First-principles data

- (Y,Ce):HfO2, tetragonal P42/nmc, 12.5% Y plus 6.25% Ce cation-site substitution with compensating vacancies on 3.12% of O sites, zero stress, one Hf26Y4Ce2O62 special quasirandom structure (SQS): LDA (remark: the tetragonal cell is distorted, and is tetragonal only on average) shortest pseudocubic lattice parameter 5.067 angstrom, intermediate-length cell edge in the pseudocubic setting 5.071 angstrom, longest pseudocubic lattice constant 5.111 angstrom
- monoclinic (P21/c) ZrO2 with Gd on 6.25% of the cation sites, Sc on 6.25% of the cation sites and compensating vacancies on 3.12% of the O sites, stress-free, one quasi-random Zr28Gd2Sc2O62 cell: r2SCAN (remark: not checked against measurements) shortest pseudocubic lattice parameter 5.189 angstrom, intermediate-length cell edge in the pseudocubic setting 5.222 angstrom, longest pseudocubic lattice constant 5.339 angstrom
- monoclinic ZrO2 (P21/c) alloyed with Ce at 6.25% of the metal sites, Zr30Ce2O64 SQS supercell, one configuration, matched to the polar phase's (111) plane at +1% biaxial strain, own lowest-energy orientation: r²SCAN+rVV10 (remark: not checked against measurements) shortest pseudocubic lattice parameter 4.984 angstrom, intermediate-length cell edge in the pseudocubic setting 5.122 angstrom, longest pseudocubic lattice constant 5.340 angstrom
- antipolar orthorhombic HfO2 (space group Pbca) in which lanthanum and aluminum substitute for 6.25% and 6.25% of the cations, respectively, and 3.12% of the oxygen sites are left empty to compensate, zero stress, one Hf28La2Al2O62 special quasirandom structure (SQS): PBEsol (remark: not checked against measurements) shortest pseudocubic lattice parameter 5.027 angstrom, intermediate-length cell edge in the pseudocubic setting 5.093 angstrom, longest pseudocubic lattice constant 5.183 angstrom
- Si:ZrO2 in the antipolar Pbca phase, 3.12 cation% Si, zero stress, one Zr31SiO64 special quasirandom structure (SQS): PBEsol (remark: not checked against measurements) shortest pseudocubic lattice parameter 5.011 angstrom, intermediate-length cell edge in the pseudocubic setting 5.070 angstrom, longest pseudocubic lattice constant 5.231 angstrom
- P21/c HfO2 co-doped with 6.25% Al and 3.12% Ti on the cation sublattice, charge-compensated by vacancies on 1.56% of O sites, zero stress, one Hf29Al2TiO63 special quasirandom structure (SQS): LDA (remark: not checked against measurements) shortest pseudocubic lattice parameter 5.038 angstrom, intermediate-length cell edge in the pseudocubic setting 5.096 angstrom, longest pseudocubic lattice constant 5.217 angstrom
- Al-doped monoclinic Hf0.5Zr0.5O2 (P21/c) with Al on 6.25% of cation sites and charge-compensating vacancies on 1.56% of O sites, Hf15Zr15Al2O63 SQS supercell, one configuration, matched to the polar phase's (001) plane at +3% biaxial strain, own lowest-energy orientation: LDA (remark: not checked against measurements) shortest pseudocubic lattice parameter 5.037 angstrom, intermediate-length cell edge in the pseudocubic setting 5.127 angstrom, longest pseudocubic lattice constant 5.334 angstrom
- P42/nmc-phase HfO2 whose cation sites are 6.25% Nb and whose anion sites are 3.12% N, zero stress, one Hf30Nb2O62N2 special quasirandom structure (SQS): PBEsol (remark: not checked against measurements; the tetragonal cell is distorted, and is tetragonal only on average) shortest pseudocubic lattice parameter 5.049 angstrom, intermediate-length cell edge in the pseudocubic setting 5.080 angstrom, longest pseudocubic lattice constant 5.176 angstrom
- tetragonal (P42/nmc) HfO2 doped with V on 12.5% of the cation sites and charge-compensating vacancies on 3.12% of the cation sites, zero stress, one Hf27V4O64 special quasirandom structure (SQS): r2SCAN (remark: not checked against measurements; the tetragonal cell is distorted, and is tetragonal only on average) shortest pseudocubic lattice parameter 5.039 angstrom, intermediate-length cell edge in the pseudocubic setting 5.049 angstrom, longest pseudocubic lattice constant 5.254 angstrom
- P42/nmc ZrO2 with 6.25 cation% Si layered plane by plane into adjacent cation planes normal to the polar phase's c-axis, variable-cell relaxation to zero stress, Zr30Si2O64 supercell: r2SCAN (remark: not checked against measurements) shortest pseudocubic lattice parameter 5.073 angstrom, intermediate-length cell edge in the pseudocubic setting 5.077 angstrom, longest pseudocubic lattice constant 5.230 angstrom
- Mg-doped monoclinic Hf0.5Zr0.5O2 (P21/c) with 3.12% of cation sites doped, charge-compensating O vacancies on 1.56% of O sites and uncompensated O vacancies on a further 3.12%, zero stress, one Zr16Hf15MgO61 special quasirandom structure (SQS): PBEsol (remark: not checked against measurements) shortest pseudocubic lattice parameter 5.106 angstrom, intermediate-length cell edge in the pseudocubic setting 5.179 angstrom, longest pseudocubic lattice constant 5.276 angstrom
- Pca2₁ Hf0.5Zr0.5O2 with 3.12% Ca on cation sites, compensated by vacancies on 1.56% of O sites, Zr16Hf15CaO63 SQS supercell, one configuration, matched to the polar phase's (001) plane at -1% biaxial strain, own lowest-energy orientation: r2SCAN (remark: not checked against measurements) shortest pseudocubic lattice parameter 5.005 angstrom, intermediate-length cell edge in the pseudocubic setting 5.131 angstrom, longest pseudocubic lattice constant 5.216 angstrom
- tetragonal (P42/nmc) Hf0.5Zr0.5O2 with Y on 6.25% of the cation sites and compensating vacancies on 1.56% of the O sites, clamped to the polar phase's (001) plane at +1% biaxial strain, in its own lowest orientation, one quasi-random Hf15Zr15Y2O63 cell: r2SCAN (remark: not checked against measurements; the tetragonal cell is distorted, and is tetragonal only on average) shortest pseudocubic lattice parameter 5.092 angstrom, intermediate-length cell edge in the pseudocubic setting 5.117 angstrom, longest pseudocubic lattice constant 5.331 angstrom
- centrosymmetric orthorhombic HfO2 (Pbcn), σ = 0: r2SCAN shortest pseudocubic lattice parameter 4.905 angstrom, intermediate-length cell edge in the pseudocubic setting 5.222 angstrom, longest pseudocubic lattice constant 5.740 angstrom
- antipolar orthorhombic Hf0.5Zr0.5O2 (space group Pbca) in which aluminum and germanium substitute for 12.5% and 6.25% of the cations, respectively, and 3.12% of the oxygen sites are left empty to compensate, zero stress, one Hf13Zr13Al4Ge2O62 special quasirandom structure (SQS): PBEsol (remark: not checked against measurements) shortest pseudocubic lattice parameter 4.976 angstrom, intermediate-length cell edge in the pseudocubic setting 5.030 angstrom, longest pseudocubic lattice constant 5.149 angstrom
- monoclinic Hf0.5Zr0.5O2 (P21/c) alloyed with Ce at 6.25% of the metal sites, Hf15Zr15Ce2O64 SQS supercell, one configuration, matched to the polar phase's (111) plane at 0% biaxial strain, own lowest-energy orientation: r²SCAN+rVV10 (remark: not checked against measurements; the monoclinic phase is strongly distorted) shortest pseudocubic lattice parameter 5.090 angstrom, intermediate-length cell edge in the pseudocubic setting 5.197 angstrom, longest pseudocubic lattice constant 5.404 angstrom
- Lu+Nb co-substituted ZrO2 with the tetragonal P42/nmc structure (cation-site fractions: 6.25% Lu, 6.25% Nb), zero stress, one Zr28Lu2Nb2O64 special quasirandom structure (SQS): r²SCAN+rVV10 (remark: not checked against measurements) shortest pseudocubic lattice parameter 5.082 angstrom, intermediate-length cell edge in the pseudocubic setting 5.094 angstrom, longest pseudocubic lattice constant 5.199 angstrom
- Si-doped tetragonal HfO2 (P42/nmc) with 3.12% of the cation sites substituted, zero stress, one Hf31SiO64 special quasirandom structure (SQS): PBEsol (remark: not checked against measurements) shortest pseudocubic lattice parameter 5.038 angstrom, intermediate-length cell edge in the pseudocubic setting 5.038 angstrom, longest pseudocubic lattice constant 5.166 angstrom
- tetragonal (P42/nmc) ZrO2 with La on 12.5% of the cation sites and compensating vacancies on 3.12% of the O sites, with the dopants clustered on neighbouring sites, variable-cell relaxation to zero stress, Zr28La4O62 supercell: HSE06 (remark: not checked against measurements; the tetragonal cell is distorted, and is tetragonal only on average) shortest pseudocubic lattice parameter 5.160 angstrom, intermediate-length cell edge in the pseudocubic setting 5.171 angstrom, longest pseudocubic lattice constant 5.247 angstrom
- Bi-doped monoclinic ZrO2 (P21/c) with Bi on 18.8% of cation sites and charge-compensating vacancies on 4.69% of O sites, zero stress, one Zr26Bi6O61 special quasirandom structure (SQS): r²SCAN+rVV10 (remark: not checked against measurements) shortest pseudocubic lattice parameter 5.208 angstrom, intermediate-length cell edge in the pseudocubic setting 5.299 angstrom, longest pseudocubic lattice constant 5.350 angstrom
- monoclinic (P21/c) Hf0.5Zr0.5O2 with La on 6.25% of cation sites and F on 3.12% of anion sites, zero stress, one Hf15Zr15La2O62F2 special quasirandom structure (SQS): PBEsol (remark: not checked against measurements) shortest pseudocubic lattice parameter 5.167 angstrom, intermediate-length cell edge in the pseudocubic setting 5.221 angstrom, longest pseudocubic lattice constant 5.325 angstrom
- ZrO2, orthorhombic Pbca, antipolar, V_O site fraction 3.12%, uncompensated, variable-cell relaxation to zero stress, Zr32O62 supercell: r²SCAN+rVV10 (remark: not checked against measurements) shortest pseudocubic lattice parameter 5.033 angstrom, intermediate-length cell edge in the pseudocubic setting 5.064 angstrom, longest pseudocubic lattice constant 5.261 angstrom
- monoclinic (P21/c) HfO2 with Y on 6.25% of the cation sites and compensating vacancies on 1.56% of the O sites, stress-free, one quasi-random Hf30Y2O63 cell: HSE06 (remark: not checked against measurements) shortest pseudocubic lattice parameter 5.147 angstrom, intermediate-length cell edge in the pseudocubic setting 5.192 angstrom, longest pseudocubic lattice constant 5.315 angstrom
- antipolar orthorhombic (Pbca) HfO2 co-doped with 6.25 cat.% In and 6.25 cat.% Ta, zero stress, one Hf28In2Ta2O64 special quasirandom structure (SQS): r2SCAN (remark: not checked against measurements) shortest pseudocubic lattice parameter 5.004 angstrom, intermediate-length cell edge in the pseudocubic setting 5.062 angstrom, longest pseudocubic lattice constant 5.226 angstrom
- tetragonal (P42/nmc) Hf0.5Zr0.5O2:Er with Er at a cation-site fraction of 6.25% and compensating V_O at an O-site fraction of 1.56%, Hf15Zr15Er2O63 SQS supercell, one configuration, matched to the polar phase's (111) plane at 0% biaxial strain, own lowest-energy orientation: r2SCAN (remark: not checked against measurements) shortest pseudocubic lattice parameter 5.090 angstrom, intermediate-length cell edge in the pseudocubic setting 5.101 angstrom, longest pseudocubic lattice constant 5.200 angstrom
- Si:Hf0.5Zr0.5O2 in the antipolar Pbca phase, 3.12 cation% Si, zero stress, one Zr16Hf15SiO64 special quasirandom structure (SQS): LDA (remark: not checked against measurements) shortest pseudocubic lattice parameter 4.958 angstrom, intermediate-length cell edge in the pseudocubic setting 5.013 angstrom, longest pseudocubic lattice constant 5.178 angstrom
- monoclinic (P21/c) HfO2 with Gd on 6.25% of the cation sites and compensating vacancies on 1.56% of the O sites, clamped to the polar phase's (001) plane at +1% biaxial strain, in its own lowest orientation, one quasi-random Hf30Gd2O63 cell: r²SCAN+rVV10 (remark: not checked against measurements) shortest pseudocubic lattice parameter 5.087 angstrom, intermediate-length cell edge in the pseudocubic setting 5.244 angstrom, longest pseudocubic lattice constant 5.303 angstrom
- (Gd,Sc):ZrO2, tetragonal P42/nmc, 3.12% Gd plus 3.12% Sc cation-site substitution with compensating vacancies on 1.56% of O sites, zero stress, one Zr30GdScO63 special quasirandom structure (SQS): r²SCAN+rVV10 (remark: not checked against measurements) shortest pseudocubic lattice parameter 5.092 angstrom, intermediate-length cell edge in the pseudocubic setting 5.092 angstrom, longest pseudocubic lattice constant 5.188 angstrom
- Y-doped monoclinic ZrO2 (P21/c) with Y on 6.25% of cation sites and charge-compensating vacancies on 1.56% of O sites, Zr30Y2O63 SQS supercell, one configuration, matched to the polar phase's (001) plane at +1% biaxial strain, own lowest-energy orientation: LDA (remark: not checked against measurements) shortest pseudocubic lattice parameter 5.082 angstrom, intermediate-length cell edge in the pseudocubic setting 5.224 angstrom, longest pseudocubic lattice constant 5.273 angstrom
- gallium and tantalum co-doped o-Hf0.5Zr0.5O2 (Pbcn), dopant contents 6.25% Ga and 6.25% Ta of cation sites, zero stress, one Hf14Zr14Ga2Ta2O64 special quasirandom structure (SQS): PBEsol (remark: not checked against measurements) shortest pseudocubic lattice parameter 4.915 angstrom, intermediate-length cell edge in the pseudocubic setting 5.166 angstrom, longest pseudocubic lattice constant 5.665 angstrom
- tetragonal (P42/nmc) Hf0.5Zr0.5O2 with Ca on 3.12% of the cation sites and compensating vacancies on 1.56% of the O sites, stress-free, one quasi-random Zr16Hf15CaO63 cell: r2SCAN (remark: not checked against measurements) shortest pseudocubic lattice parameter 5.087 angstrom, intermediate-length cell edge in the pseudocubic setting 5.088 angstrom, longest pseudocubic lattice constant 5.202 angstrom
- (La,Gd):ZrO2, tetragonal P42/nmc, 6.25% La plus 6.25% Gd cation-site substitution with compensating vacancies on 3.12% of O sites, zero stress, one Zr28La2Gd2O62 special quasirandom structure (SQS): PBEsol (remark: not checked against measurements) shortest pseudocubic lattice parameter 5.133 angstrom, intermediate-length cell edge in the pseudocubic setting 5.133 angstrom, longest pseudocubic lattice constant 5.172 angstrom